First-principles data

Within r2SCAN+U and HSE06, Sr₃Co₂TaO₉ [C2, No. 5] is found to have a second-order elastic constant C46 of -16.3 GPa.

MnInTeO₆ [Pc, No. 7] was studied in r2SCAN+U and HSE06, where its second-order elastic constant C46 equals -20.8 GPa.